First-principles data

[rev-vdW-DF2] Sb_Mo in MoSi2(10-11) (hexagonal, Si termination, site depth 4.6 Å) (remark: this method missed its lab check on pure metals): substitution energy (Sb taken from gaseous SbH3 minus 3/2 H2, Mo returned to solid Mo) = 4.26 eV
[r²SCAN] C on O's site with added H near the interface of amorphous Al2O3 on β-Ga2O3(-201), 3.4 Å on the β-Ga2O3 side of interface 1 (remark: one site in one model; not checked against measurements): binding energy (positive if bound) relative to interstitial H 4.3 Å into the β-Ga2O3 (Fermi level at the CBM of β-Ga2O3) = 2.67 eV
[binary-encounter-Bethe (BEB) theory on G0W0 levels//ωB97X-D3(BJ)] gaseous Y(OMe)2, name: dimethoxoyttrium (remark: not checked against measurements): total electron-impact ionization cross section at 8 eV = 1.10 Å², total electron-impact ionization cross section at 10 eV = 1.83 Å², total electron-impact ionization cross section at 12 eV = 2.98 Å², total electron-impact ionization cross section at 15 eV = 4.57 Å², total electron-impact ionization cross section at 20 eV = 7.67 Å², total electron-impact ionization cross section at 30 eV = 11.6 Å²
[DFT-LDA] a bilayer of GaSe-type GaInSe2 (Se-In-Ga-Se from the bottom) on GaSe-type GaInSe2 (Se-Ga-In-Se from the bottom) in AbbA BaaB stacking, sites lettered from the bottom, anions in capitals (remark: not checked against measurements): calculated band gap = 1.10 eV
[rev-vdW-DF2] sublimation Zn2(C17H32N3)2(Et)2(s) → Zn2(C17H32N3)2(Et)2(g) (C17H32N3 has SMILES CCN(CC)C(=NC1CCCCC1)[N-]C1CCCCC1), molecular crystal, space group P-1 (remark: this method missed its lab check on differences between like compounds; this functional's sublimation energies depend on the pseudopotentials): static sublimation energy (no vibrations) = 200.8 kJ/mol, sublimation enthalpy at 298 K = 198.3 kJ/mol, energy to separate the crystal into unrelaxed molecules = 213.6 kJ/mol, energy change of a free molecule on relaxing from its shape in the crystal = -12.8 kJ/mol
[LAK on r2SCAN geometries] ZnTe (F-43m) with Al on 6.25% of the Zn sites (1.1×10²¹ cm⁻³), periodic array of neutral dopants, at the undoped r2SCAN+rVV10 lattice, no spin-orbit coupling (remark: not checked against measurements): number of free electrons per dopant = 1
[r²SCAN] a-GaZnO (Ga:Zn = 5:1), O atom (bonded to 2 Ga and 1 Zn; 3.27 Å from the defect) at interstitial H (charge +1; as a hydroxyl; nearest metals Ga at 2.4 Å, Ga at 2.5 Å, Ga at 2.5 Å, Zn at 3.0 Å and Ga at 3.1 Å) (remark: not checked against measurements; a learned potential made the glass; without the cell's charged background, about 0.2 eV higher per unit of positive charge; with the core hole its sign may differ): initial-state O 1s binding-energy shift (relative to its element's mean in the defect-free film) = -0.38 eV, initial-state O 1s binding-energy shift (relative to the same atom without the defect) = 0.24 eV
[r²SCAN] α-quartz SiO2, Ge–Na defect pair (Ge_Si–Na_i), M_tot = 0 μ_B at q = +1, M_tot = 1 μ_B at q = 0, metastable state at q = 0 (remark: one charge is never the lowest (negative U); such energies were too low in their lab check): vertical photoionization energy (electron release from charge 0) = 4.01 eV, vertical emission energy if radiative (hole capture at charge 0) = 2.60 eV
[transition-state theory on RPBE with r2SCAN+rVV10's prefactor] a single Bi adatom at an A step (with a square microfacet) of Re(0001) (remark: the same calculation in r2SCAN+rVV10 missed its lab check on barriers): rate per path of hopping along the step's foot (25 °C) = 5.7 s⁻¹, rate per path of hopping along the step's foot (100 °C) = 1200 s⁻¹, rate per path of hopping along the step's foot (250 °C) = 570000 s⁻¹, rate per path of hopping along the step's foot (400 °C) = 1.7e+07 s⁻¹
[transition-state theory on r2SCAN+rVV10] clean InAs(110), reaction GeH4(g) → GeH3* + H* (dissociative adsorption; GeH3 goes to the In atom and H to the As atom) at two bonded surface atoms (bare In and bare As), 1.57 nm² cell (remark: this method missed its lab check on barriers): log10 of the rate of crossing the barrier in s⁻¹ (from the gas at 1 Torr, per free site, 400 °C) = -3.3, log10 of the rate of crossing the barrier in s⁻¹ (from the gas at 1 Torr, per free site, 550 °C) = -2.0, log10 of the rate of crossing the barrier in s⁻¹ (from the gas at 1 Torr, per free site, 700 °C) = -1.0, log10 of the rate constant of crossing the barrier in s⁻¹ (from the adsorbed state, 400 °C) = 3.6, log10 of the rate constant of crossing the barrier in s⁻¹ (from the adsorbed state, 550 °C) = 5.2, log10 of the rate constant of crossing the barrier in s⁻¹ (from the adsorbed state, 700 °C) = 6.4
[ωB97M-V/SMD//B3LYP-D4] oxidation of the Ge–Si bond in Ge(SiH3)3-SiH3 (a cluster model of SiGe) by aqueous H2O2 in the presence of NH3, 3 more explicit waters, c(etchant) = 1 mol/L, etchant preassembled, oxidation in multiple steps (remark: this method missed its lab check; ωB97M-V's barriers for Ge and SiGe are far above those from measured etch rates): gas-phase electronic part of the Gibbs energy barrier at 25 °C = 57.0 kJ/mol, continuum solvation part of the Gibbs energy barrier at 25 °C = -54.3 kJ/mol, zero-point part of the Gibbs energy barrier at 25 °C = 7.1 kJ/mol, thermal enthalpy part of the Gibbs energy barrier at 25 °C = 0.5 kJ/mol, entropic (-TΔS) part of the Gibbs energy barrier at 25 °C = 53.5 kJ/mol
[r²SCAN] N on Si's site with added H near the interface of nitrided SiO2 on Si(001), 2.6 Å into the Si from interface 1 (remark: one site in one model; includes a wider rearrangement of the stack; the passivant doesn't stay bonded at the defect; not checked against measurements): binding energy (positive if bound) relative to interstitial H 8.6 Å into the Si (Fermi level at the VBM of Si) = 2.65 eV, binding energy (positive if bound) relative to interstitial H 8.6 Å into the Si (Fermi level at mid-gap of Si) = 2.70 eV
[TASK on r2SCAN geometries] F-43m phase of BP with Te-for-P substitution at 6.25% of the P positions (doping level 2.7×10²¹ cm⁻³), neutral dopants in a periodic supercell, undoped r2SCAN lattice parameters, without SOC (remark: the same calculation in HSE06 missed its lab check): Fermi level above the valence band edge = 1.883 eV, optical effective mass of the electrons = 0.418 m_e, unscreened plasma energy = 2.97 eV
[RPBE on r2SCAN geometries] cubic RuTi (Pm-3m, #221), solute Cr atoms, chemical potentials bounded by the elemental phases or spontaneous vacancy formation, competing compounds not considered (remark: the same calculation in r2SCAN missed its lab check; this route is in doubt): equilibrium activation energy of diffusion by Ru vacancies, from its most stable site (Ru-rich) = 7.21 eV, equilibrium activation energy of diffusion by Ti vacancies, from its most stable site (Ru-rich) = 4.31 eV, equilibrium activation energy of diffusion by Ru vacancies, from its most stable site (Ti-rich) = 5.00 eV, equilibrium activation energy of diffusion by Ti vacancies, from its most stable site (Ti-rich) = 8.02 eV
[TASK on r2SCAN geometries] anatase TiO2:H (I41/amd) with H_O on 0.781% of O sites, 4.6×10²⁰ cm⁻³, neutral dopants in a periodic supercell, undoped r2SCAN lattice parameters, without SOC (remark: not checked against measurements): Fermi level above the conduction band edge (undoped host with as many electrons in rigid bands) = 0.202 eV, density of states at the Fermi level (undoped host with as many electrons in rigid bands) = 3.8e+21 per eV per cm³
[BEEF-vdW on rev-vdW-DF2 geometries] bare hexagonal La2O3(0001), ordered monolayer of the alcohol C8H18O (R-OH → RO* + H*, R = octyl, H* on a surface anion), 3.74 molecules per nm², 2 per cell (remark: this kind of calculation missed its lab check; such changes were mostly too negative; includes a rearrangement of the surface): change in work function on coating (the step in the vacuum level, with no band bending) = -1.22 eV
[r2SCAN+rVV10] monoclinic HfO2, space group P21/c, with Al on 6.25% and Ta on 6.25% of cation sites, coherent with the (001) plane of the polar phase at -2% biaxial strain, in its own most stable orientation, one SQS supercell (Hf28Al2Ta2O64) (remark: not checked against measurements): energy relative to the polar Pca21 film = -39.9 meV per formula unit
[HSE] wurtzite AlN (P6_3mc, #186), Be–Li defect pair (Be_Al–Li_Al), charge -1, spin 1, about C1 symmetry, nucleus: Be with 4 N at 1.78 to 1.84 Å, part of the defect, 1.78 Å from the atom with the most spin: principal ⁹Be hyperfine value (smallest in size) = 1.04 MHz, principal ⁹Be hyperfine value (middle in size) = 2.42 MHz, principal ⁹Be hyperfine value (largest in size) = 2.85 MHz
[HSE] cubic BAs (F-43m, #216), Ge atom occupying a B lattice site, most stable geometry for each charge state (remark: not checked against measurements): change in formation energy at a hydrostatic volume change of -1.5% (charge +1, Fermi level at the valence band top) = 224 meV, change in formation energy at a hydrostatic volume change of +1.5% (charge +1, Fermi level at the valence band top) = -217 meV, change in formation energy at -2% biaxial strain in the (001) plane (charge +1, Fermi level at the valence band top) = 568 meV, change in formation energy at +2% biaxial strain in the (001) plane (charge +1, Fermi level at the valence band top) = -245 meV, change in formation energy at -1% strain under uniaxial stress along [110] (charge +1, Fermi level at the valence band top) = 181 meV, change in formation energy at +1% strain under uniaxial stress along [110] (charge +1, Fermi level at the valence band top) = -62 meV
[HISS] interstitial H near the interface of orthorhombic Hf0.5Zr0.5O2(100) on amorphous Al2O3, 2.1 Å into the amorphous Al2O3 from interface 2, bonded to 1 O at charge +1, bonded to 1 Al at charge -1 (remark: one site in one model; a metastable level in HSE06; the same calculation in HSE06 missed its lab check): transition level above valence band of orthorhombic Hf0.5Zr0.5O2 (+1/0) = 6.40 eV, transition level above valence band of orthorhombic Hf0.5Zr0.5O2 (0/-1) = 2.79 eV
[LAK on r2SCAN geometries] amorphous In-Ga-Zn oxide (In:Ga:Zn = 1:1:4), Zn atom (bonded to 4 O; 3.24 Å from the defect) at an O vacancy holding two H (charge +2; as one H on metal and a hydroxyl; the missing O was bonded to 2 In and 2 Zn; nearest metals In at 1.9 Å, Zn at 2.1 Å, Zn at 2.2 Å, Ga at 3.1 Å and In at 3.2 Å) (remark: such values missed their lab check; a learned potential made the glass): quadrupole coupling C_Q of ⁶⁷Zn = 40.0 MHz
[HSE06-D3(BJ) on r2SCAN+rVV10 geometries] parallel bilayer of GaSe-type AlS on PtS2 in AbC CaaC stacking, site letters run upward, cations lowercase and anions uppercase, layers constrained to equal in-plane lattice constants (remark: not checked against measurements; sensitive to the layer spacing, which this method didn't relax): energy relative to AbC AbbA stacking = 110.18 meV per unit cell
[r2SCAN ΔSCF] a-InZnO (In:Zn = 1:3), In atom (with a share of the trapped electrons; neighbours O at 2.19, 2.27, 2.28 and 2.29 Å; nearest metal Zn at 2.55 Å; 2.57 Å from the defect) at interstitial H (charge -1; as a hydroxyl; nearest metals In at 2.6 Å, Zn at 2.7 Å, In at 2.7 Å, Zn at 2.9 Å and Zn at 2.9 Å) (remark: not checked against measurements; a learned potential made the glass; it may ionize in a larger cell; metals trap two of the electrons, and in HSE06 such forms are almost never as stable as charge +1; includes a lasting rearrangement of the glass; without the cell's charged background, about 0.2 eV higher per unit of positive charge): core-level In 3d binding-energy shift (relative to its element's mean in the defect-free film) = -0.35 eV
[PBEsol ΔSCF on HSE06 geometries] HfO2/SiO2 on Si0.75Ge0.25(001) strained to Si, O atom (bonded to 2 Si at 1.61 to 1.63 Å with an angle of 143°; 4.8 Å from the defect's centre; 1.1 Å into the amorphous SiO2 from the Si0.75Ge0.25/SiO2 interface at the channel's upper face) at a Si vacancy with added 3 H (charge 0; spin moment 1 μB; 2.9 Å into the Si0.75Ge0.25 from the Si0.75Ge0.25/SiO2 interface at the channel's upper face) in a stack (remark: atoms' shifts narrowly missed their lab check; one small model of the interface; the alloy is an ordered stand-in; the mean of any spin-split line): core-level O 1s binding-energy shift (relative to the mean line inside the amorphous SiO2 on the channel's upper face without the defect) = -0.49 eV
[ωB97M-V/C-PCM//B3LYP-D4] aqueous Si–N hydrolysis of the Si(NH2)3-NH2 cluster model of SiN_x with water as the attacking species, associative mechanism, in pure water, 2 extra water molecules treated explicitly (remark: this method missed its lab check; ωB97M-V's Si-N barriers are far below those from measured etch rates): Gibbs energy barrier at 25 °C (largest rise from the reactants or any minimum reached first) = 82.2 kJ/mol, log10 of the Eyring rate per bond in s⁻¹ (25 °C, in pure water) = -1.6
[G0W0@ωB97X-D3(BJ)//ωB97X-D3(BJ)] gaseous NbCl4(SMe), name: tetrachloro(methanethiolato)niobium (remark: not checked against measurements): binding energy of occupied level 1 (counted from the highest, with levels of like energy grouped) = 10.0 eV, binding energy of occupied level 2 (counted from the highest, with levels of like energy grouped) = 10.7 eV, binding energy of occupied level 3 (counted from the highest, with levels of like energy grouped) = 11.3 eV, binding energy of occupied level 4 (counted from the highest, with levels of like energy grouped) = 11.6 eV, binding energy of occupied level 5 (counted from the highest, with levels of like energy grouped) = 12.3 eV, binding energy of occupied level 6 (counted from the highest, with levels of like energy grouped) = 12.5 eV
[r²SCAN] Si2N2O, Si PKA, sinoite structure, c < b < a, PKA with 3 N and 1 O nearest neighbours, 200 atoms at 0 K, launch direction [0.4 -1 0.14] lying 32° from the nearest bond, closest pass 0.5 Å to the Si atom 3.0 Å ahead, a single trajectory at a recoil energy of 56.3 eV (remark: not checked against measurements): energy stored in the relaxed damage = 4.91 eV
[r2SCAN on r2SCAN+rVV10 geometries] hydroxylated cubic bixbyite In2O3(111) (3.4 bridging OH/nm²), surface In atom (bonded to 5 O, and to O of the adsorbate; 1.2 Å below the adsorbate-free surface's top heavy atom; In-O 2.10 to 2.34 Å, In-adsorbate O 2.33 Å) beside intact adsorbed HCOOH, coverage = 0.56/nm2 (remark: at best metastable, as a reacted form is lower): Bader charge of In (ground state) = 1.94 e, Bader charge of In (with the core hole, counting its charge) = 2.38 e
[RPBE on r2SCAN geometries] cubic W (Pm-3n, #223), interstitial Rh diffusion (remark: not checked against measurements): solution energy at the highest saddle (against bulk Rh) = 6.77 eV
[PBEsol on rescaled r2SCAN geometries (VASP)] cubic Au (Fm-3m, #225), Te solute atom at an Au lattice site, coherent TB on (111), (remark: not checked against measurements): segregation energy (on the site nearest the fault plane, negative if bound) = -0.078 eV
[RPBE//rev-vdW-DF2] reaction Hf(NH2)(Cp)* + H* → Hf(NH2)* + CpH* on Hf/N-terminated HfN(100) (remark: close to its periodic image, so may depend on the cell's size; a lower minimum lies just before the saddle; only an estimate, as no saddle converged): activation barrier from the separately adsorbed reactants = 2.24 eV
[PBEsol ΔSCF on r2SCAN+rVV10 geometries] clean monoclinic HfO2(-111) surface, C atom (bonded to H and 2 C; one of 2 alike) of intact adsorbed thiophene, coverage = 0.76/nm2 (remark: not checked against measurements): core-level C 1s binding-energy shift (relative to C bonded to H and 2 C in gaseous thiophene) = -0.21 eV